DFT results

* monoclinic Y₂MnFeO₆ (P2₁/c), transition: Curie: HSE06 fit to orders mean-field Curie temperature by the fit to orders in HSE06 331 K, Curie-Weiss temperature by the fit to orders in HSE06 -370 K, magnon bandwidth by the fit to orders in HSE06 46 meV, spin-wave stiffness by the fit to orders in HSE06 563 meV Å²
* rhombohedral Mn₃GeO₆ (R3), transition: Curie: HSE06 fit to orders mean-field Curie temperature by the fit to orders in HSE06 217 K, Curie-Weiss temperature by the fit to orders in HSE06 -170 K, magnon bandwidth by the fit to orders in HSE06 34 meV, spin-wave stiffness by the fit to orders in HSE06 131 meV Å²
* cubic ZnCoFe₄O₈ (F-43m), transition: Curie: HSE06 fit to orders mean-field Curie temperature by the fit to orders in HSE06 295 K, Curie-Weiss temperature by the fit to orders in HSE06 -97 K, magnon bandwidth by the fit to orders in HSE06 89 meV, spin-wave stiffness by the fit to orders in HSE06 45 meV Å²